Simulation summary

crystal	space group	case	method	remark	result
Pd2Fe2Cr	I4/mmm	-	DFT-PBEsol	doubtful	net moment 0.68 μB per atom
Bi2Ba3	R-3	-	hybrid DFT (HSE06)	-	calculated band gap 0.27 eV
Ca2TaO3	C2/m	-	DFT (r2SCAN)	-	energy of formation -2.48 eV per atom
CdTlNaSe2	C2/m	fixed NaTlCdTe2 cell	TPSSh	-	calculated smallest direct gap 1.617 eV
LuSiS	P4/nmm	-	SG4	-	density of states within about 0.4 eV of the Fermi level 0.281 states/eV per atom
LaHfNbO6	P-31c	+1% biaxial strain in the (0001) plane, other dimensions held	SevenNet-l3i5+D3(BJ) (machine-learned potential)	-	energy relative to the unstrained cell 3.470 meV/atom; mean in-plane stress, positive in tension 3.803 GPa
AlGaPAs	R3m	-2% axial strain in the [0001] direction	GFN1-xTB (tight binding)	-	lowest optical phonon at the zone centre (negative if imaginary) 56.87 cm⁻¹
ZrNbS3Te	P3m1	-	HSE06+D3(BJ)	-	bulk modulus 49 GPa
PdLiKF6	P312	-	mBEEF	doubtful	hole mass (harmonic mean over directions) 7.244 m_e
GaAg2Ce	Fm-3m	-	hybrid DFT (HSE06)	-	volume 21.6 Å³ per atom
AlGa2In2As5	I-4m2	(001) biaxial strain, ε = -1.6%	r²SCANh+SOC	-	calculated smallest direct gap 1.211 eV; energy relative to the unstrained cell 4.364 meV/atom; mean in-plane stress, positive in tension -1.798 GPa
MgHfSiO5	Cc	-	DFT-PBEsol	-	energy of formation -3.06 eV per atom
Ga3N2As	P63mc	-	DFT-PBEsol	-	calculated band gap 0.00 eV
TaNbV3	Cm	at 9 GPa	DFT (r2SCAN)	without LO-TO splitting	top optical phonon 244 cm⁻¹
half-Heusler IrHfSb	-	-	hybrid DFT (HSE06)	-	energy of formation -1.19 eV per atom
HfTi3C3N	Amm2	-	r²SCAN+D3(BJ)-ATM+SOC	-	energy of formation -1.31 eV per atom
Cu2NiSc3	Cmmm	(001) biaxial strain, ε = +1.5%	vdW-DF3-opt2	-	density of states within about 0.2 eV of the Fermi level 0.723 states/eV per atom
CdSb2	I4122	+1.5% equibiaxial strain in (110), other strain components zero	DFT (r2SCAN)	-	lowest optical phonon at the zone centre (negative if imaginary) 38.67 cm⁻¹
CdTiTeO6	P312	-	hybrid DFT (HSE06)	-	density 5.734 g/cm³; mean distance to the nearest neighbour 1.969 Å; lattice constant a 5.145 Å; lattice constant c 4.849 Å; mean distance from the Ti site to its 6 nearest neighbours 1.957 Å
Zn3PbSe2Te2	Cm	-	DFT (LDA)	-	energy of formation -0.30 eV per atom
Sc2NO	R-3m	-	BEEF-vdW	-	energy of formation -2.53 eV per atom
Ag2HgSiSe4	Pmn21	-	DFT-PBEsol	-	shear modulus (Hill average) 14.92 GPa; Young's modulus (Hill average) 41.04 GPa; Poisson's ratio (Hill average) 0.375; longitudinal speed of sound in a polycrystal 3.438 km/s; transverse speed of sound in a polycrystal 1.538 km/s; elastic Debye temperature 176.6 K
wurtz-stannite ZnAg2SiS4	-	(001) biaxial strain, ε = -2%	DFT (r2SCAN)	without LO-TO splitting	top optical phonon 536 cm⁻¹
Ga2ZnAu2	P-3m1	-	r²SCAN+D3(BJ)-ATM+SOC	-	volume 17.5 Å³ per atom
Zn4Hg4Se5S3	P1	-	hybrid DFT (HSE06)	-	energy of formation -0.59 eV per atom
NbTa2Si2	P4/mbm	-	PET-OMAD-S (machine-learned potential)	-	lowest optical phonon at the zone centre (negative if imaginary) 82.88 cm⁻¹
AlCo4Nb	F-43m	+0.75% axial strain in the [001] direction	LAK	-	calculated band gap 0.00 eV
ZnMgO2	P3m1	-	DFT (r2SCAN)	-	density 4.273 g/cm³; mean distance to the nearest neighbour 1.972 Å; lattice constant a 3.262 Å; lattice constant c 5.130 Å; shortest distance from Zn to another atom 1.982 Å
GaAl2BN4	I-42m	-	PET-MAD-S 1.6 (machine-learned potential)	without LO-TO splitting	top optical phonon 797 cm⁻¹
GaAl2Ag3Au3Y3	Imm2	-	DFT-PBEsol	-	lattice constant a 4.748 Å; lattice constant b 14.28 Å; lattice constant c 6.752 Å; density 9.469 g/cm³; mean distance to the nearest neighbour 2.849 Å; shortest distance from Ag to its first shell of neighbours 2.837 Å
strontium nitride	P-3m1	-	mBEEF	-	density of states within about 0.2 eV of the Fermi level 1.053 states/eV per atom
CuMoNbTi	F-43m	+1% equibiaxial strain in (001), other strain components zero	HSEsol	-	density of states within about 0.2 eV of the Fermi level 0.754 states/eV per atom; mean Fermi velocity 4.168 10⁵ m/s; energy relative to the unstrained cell 3.861 meV/atom; mean in-plane stress, positive in tension 3.926 GPa